Simulation summary

[PET-OMAD-S (machine-learned potential)] VTiTaSi6 in Fmm2: volume = 14 Å³/atom
[PBEsol] Al4CuCo in R-3m (remark: without LO-TO splitting): highest-frequency Γ mode without LO–TO splitting = 324 1/cm
[r²SCAN] MoFeTi in Imma: DOS within ~0.2 eV of EF = 0.871 states/eV per atom
[r²SCAN] CdZn2MgS2Se2 in Pm: lowest ω_opt(Γ) (< 0 if imaginary) = 50.69 1/cm, ⟨ε∞⟩ = 5.381, mean long-wavelength refractive index = 2.320
[r²SCAN] AlTlPAs in Cm: hole effective mass (harmonic mean over directions) = 0.141 m0
[HSE06] AcCsTeSe in R3m, +0.5% strain applied along the [11-20] axis: calculated smallest valence-to-conduction band gap at the same k-point = 3.075 eV
[HSE06] FePdOTe in P4/nmm, -0.5% strain applied along the [110] axis (remark: doubtful: it relaxed to a cell whose proportions differ from the given one's by over 8%): calculated VBM–CBM gap = 0.0 eV
[PBEsol] Pt2TaMg in P4/mmm: DOS within ~0.2 eV of EF = 0.382 states/eV per atom, Fermi-surface average of vF = 6.460 10⁵ m/s, arithmetic mean of the Voigt and Reuss shear moduli = 96.76 GPa, Young's modulus (Voigt–Reuss–Hill average) = 245.9 GPa, elastic stiffness c11 = 349.1 GPa, elastic stiffness c12 = 79.53 GPa
[PBEsol+DMFT] VSnS2Se2 in Pm, at 6 GPa: max. long-lived d moment (PM state) = 0.892 μ_B, max. instantaneous d moment = 1.969 μ_B, mass enhancement m*/m = 1.753
[r²SCAN] InK4I3Br2 in C2/m, +2% strain applied along the [010] axis (remark: without LO-TO splitting): highest-frequency Γ mode without LO–TO splitting = 125 1/cm
[r²SCAN] Zr4In2BN in P-3m1: unit cell dimension a = 3.391 angstrom, unit-cell edge length c = 14.98 angstrom, ρ = 6.896 g cm⁻³, mean nearest-neighbour distance = 2.529 angstrom
[r²SCAN] alpha-titanium in P63/mmc: ρ0λ within the basal plane = 13.08 10⁻¹⁶ Ω m², ρλ along the c-axis = 10.50 10⁻¹⁶ Ω m²
[r²SCAN] SnMgLi2Se4 in P2/m: heat of formation = -1.1 eV/atom
[SOGGA11] Cu3La2Ge in Pmm2: DOS within ~0.2 eV of EF = 0.593 states/eV per atom
[HSE06] In2BiSb in P4mm: calculated VBM–CBM gap = 0.0 eV
[PBEsol] B5P3Sb2 in R3m, (0001) plane strained biaxially by +1% (remark: without LO-TO splitting): highest-frequency Γ mode without LO–TO splitting = 780 1/cm